PBEsol+U run on Ti3WO8 (Immm) finished: net spin moment = 0.1 Bohr magnetons per atom
DFT-HSE06 run on orthorhombic Rb2Li2ZrSe4 (No. 21) finished: electron effective mass = 1.06 mₑ